When aqueous [TiCl5(H2O)]⁻ (octahedral, singlet) is calculated with B3LYP-D4/C-PCM with no outer waters, the shortest bond length from Ti to Cl is 2.268 Å, the longest bond length from Ti to Cl is 2.354 Å and the bond length from Ti to water is 2.215 Å.